First-principles data

At the PBEsol level, SrMg2As2 (space group P-3m1) (+3% uniaxial strain along [0001]) shows a mean transverse strain of -0.547 %.
According to HSE06, CsO2F2 (space group C2/m, #12) (remark: doubtful: it relaxed to a cell whose proportions differ from the given one's by over 8%; without LO-TO splitting) has a top optical phonon of 1768 cm-1.
At the r2SCAN level, Ta2CN (space group P3m1, #156) ((0001) in-plane biaxial strain of -3%) (remark: without LO-TO splitting) shows a top optical phonon of 710 cm-1.
At the r²SCAN+rVV10 level, MoTeS4 (space group P2/m, #10) shows a net moment of 0.3 μB/atom.